Calculated properties

Formula	Symmetry	Functional	Remark	Volume per atom [Å^3/atom]
GeGaBiSe	P3m1	r²SCAN+D3(BJ)	-	28.1
Mn₄Fe₃RuNi₄Ga₄	P4̄3m	DFT (r2SCAN)	-	12.0
BaV₂F₁₂	P1	r²SCAN+rVV10	-	14.0
BiSb3S2Se2Te2	Cm	rev-vdW-DF2	-	28.6
PtCu₂	P3̄m1	EAM (force field)	-	12.5
Nb2WCrC2	P4mm	PET-OMat-S (machine-learned potential)	-	12.5
Ca₂MgTl₄Al₂	C2/m	DFT (LDA)	-	23.9
K2Mg2CuAgSe4	P-1	DFT-PBEsol	-	26.0
MgCu₂I₄	I4̄2m	DFT-PBEsol	-	31.1
ThCr2Si2-type NpFe₂Ge₂	-	PET-OMat-S (machine-learned potential)	-	16.0
RhNi₅Cu₆	P2/m	DFT (r2SCAN)	doubtful	11.3
NaCoNi₂O₆	C2/m	hybrid DFT (HSE06)	-	11.3